Calculated properties

Formula & Symmetry & Method & Result \\
\hline
ScIrIn & P-62m & r²SCAN & Sc 3d orbital occupancy per atom 1.8; scandium 3d band centre (filled states only, Fermi level at zero) -2.08 eV; Ir 5d orbital occupancy per atom 8.1; iridium 5d band centre (filled states only, Fermi level at zero) -2.43 eV; In 5s orbital occupancy per atom 1.2; indium 5s band centre (filled states only, Fermi level at zero) -6.18 eV \\
tetragonal intermetallic LaPd$_2$ZnAl & P4/nmm, tetragonal & r²SCAN & Zn 3d orbital occupancy per atom 10; zinc 3d band centre (filled states only, Fermi level at zero) -7.41 eV; Al 3p orbital occupancy per atom 2.1; aluminum 3p band centre (filled states only, Fermi level at zero) -2.66 eV \\
tetragonal intermetallic Pd$_6$GaBi & P4/mmm, tetragonal & r²SCAN & Bi 6s orbital occupancy per atom 1.7; bismuth 6s band centre (filled states only, Fermi level at zero) -11.18 eV; Bi 6p orbital occupancy per atom 2.9; bismuth 6p band centre (filled states only, Fermi level at zero) -4.60 eV \\
Cs4Zn2PbSn & Amm2 & r²SCAN & Cs 5p orbital occupancy per atom 6.0; occupied Cs 5p band centre relative to the VBM -10.29 eV; Zn 3d orbital occupancy per atom 10; occupied Zn 3d band centre relative to the VBM -7.11 eV; Pb 6s orbital occupancy per atom 1.8; occupied Pb 6s band centre relative to the VBM -8.03 eV \\
orthorhombic intermetallic La$_2$Pd$_9$Al$_{16}$ & Immm, orthorhombic & r²SCAN & Al 3p orbital occupancy per atom 2.1; aluminum 3p band centre (filled states only, Fermi level at zero) -3.65 eV \\
rhombohedral intermetallic YMg$_2$Rh$_4$Sn & R$\bar{3}$m, rhombohedral & r²SCAN & Sn 5p orbital occupancy per atom 2.9; tin 5p band centre (filled states only, Fermi level at zero) -3.92 eV \\
VMn2Rh & P4/mmm & r²SCAN & V 3d orbital occupancy per atom 3.9; vanadium 3d band centre (filled states only, Fermi level at zero) -1.59 eV; Mn 3d orbital occupancy per atom 5.7; manganese 3d band centre (filled states only, Fermi level at zero) -2.39 eV; Rh 4d orbital occupancy per atom 8.4; rhodium 4d band centre (filled states only, Fermi level at zero) -2.74 eV \\
tetragonal Li$_2$AgAuI$_4$ (lithium silver gold iodide) & I$\bar{4}$2m, tetragonal & r2SCAN+rVV10 & Ag 4d orbital occupancy per atom 9.9; occupied Ag 4d band centre relative to the VBM -2.96 eV; Au 5d orbital occupancy per atom 9.8; occupied Au 5d band centre relative to the VBM -2.38 eV; I 5p orbital occupancy per atom 5.5; occupied I 5p band centre relative to the VBM -2.42 eV \\
tetragonal intermetallic TiVMnFe & P4mm, tetragonal & r²SCAN & Fe 3d orbital occupancy per atom 6.8; iron 3d band centre (filled states only, Fermi level at zero) -2.61 eV \\
trigonal Rb$_2$ScInO$_4$ (rubidium scandium indium oxide) & P$\bar{3}$m1, trigonal & r²SCAN & Rb 4p orbital occupancy per atom 5.9; occupied Rb 4p band centre relative to the VBM -10.07 eV; Sc 3d orbital occupancy per atom 1.2; occupied Sc 3d band centre relative to the VBM -1.73 eV; In 5s orbital occupancy per atom 0.6; occupied In 5s band centre relative to the VBM -4.11 eV \\
cubic intermetallic La$_5$Fe$_3$In$_2$ & I2$_1$3, cubic & r²SCAN & In 5s orbital occupancy per atom 1.2; indium 5s band centre (filled states only, Fermi level at zero) -5.71 eV; In 5p orbital occupancy per atom 2.3; indium 5p band centre (filled states only, Fermi level at zero) -1.80 eV \\
trigonal KNaIrBr$_6$ (potassium sodium iridium bromide) & P312, trigonal & r2SCAN+rVV10 & K 3p orbital occupancy per atom 6.0; potassium 3p band centre (filled states only, Fermi level at zero) -12.58 eV; Ir 5d orbital occupancy per atom 7.3; iridium 5d band centre (filled states only, Fermi level at zero) -2.79 eV; Br 4p orbital occupancy per atom 5.4; bromine 4p band centre (filled states only, Fermi level at zero) -2.03 eV \\
tetragonal intermetallic NbNiRuZn & I$\bar{4}$m2, tetragonal & r²SCAN & Nb 4d orbital occupancy per atom 4.4; niobium 4d band centre (filled states only, Fermi level at zero) -2.94 eV; Ni 3d orbital occupancy per atom 8.8; nickel 3d band centre (filled states only, Fermi level at zero) -2.21 eV; Ru 4d orbital occupancy per atom 7.5; ruthenium 4d band centre (filled states only, Fermi level at zero) -2.54 eV \\
orthorhombic intermetallic Sc$_2$AuAl$_3$ & Pmm2, orthorhombic & r²SCAN & Sc 3d orbital occupancy per atom 1.9; scandium 3d band centre (filled states only, Fermi level at zero) -1.78 eV; Au 5d orbital occupancy per atom 9.6; gold 5d band centre (filled states only, Fermi level at zero) -5.33 eV; Al 3p orbital occupancy per atom 2.5; aluminum 3p band centre (filled states only, Fermi level at zero) -2.99 eV \\
orthorhombic Dy(SeO$_3$)Cl & Pnma, orthorhombic & r²SCAN & O 2p orbital occupancy per atom 4.9; occupied O 2p band centre relative to the VBM -2.39 eV \\
monoclinic copper cadmium germanium selenide & Pc, monoclinic & r²SCAN & Ge 4p orbital occupancy per atom 2.2; Se 4p orbital occupancy per atom 4.7; occupied Se 4p band centre relative to the VBM -3.67 eV \\